DFT results

When BaPt2As2 (P2_1/m) is calculated with r²SCAN, the spectral reflectance R(λ) at 450 nm is 32 %, the spectral reflectance R(λ) at 550 nm is 42 %, the spectral reflectance R(λ) at 633 nm is 49 % and the spectral reflectance R(λ) at 650 nm is 51 %. We ran r²SCAN on Be2SnSiAs4 (I-4) and found that its splitting of the top two valence bands is 0.00 eV. When Ba5SrAs4 (Immm) is calculated with r2SCAN+rVV10, the CIELAB lightness L* is 64, the CIE a* is -2, the b* value is -2 and the C* value in CIELAB color space is 3. When La3AcRu (C2/m) is calculated with r²SCAN, the bare intraband plasma frequency ħω_p is 2.26 eV, the lowest bare plasma energy over all polarisations is 2.13 eV, the energy of the lowest plasmon mode is 10.44 eV, the LSPR quality factor −ε′/ε″ (λ = 633 nm) is 0.20, the solar-weighted absorptance of an optically thick sample is 40 % and the luminous transmittance of a 10 nm thick film is 24 %.